rev-vdW-DF2 predicts that SiH2CH2CHCH2 adsorbed on the Co/Si-terminated CoSi(100) surface has a max. Si-H bond length (adsorbate) of 1.77 Å.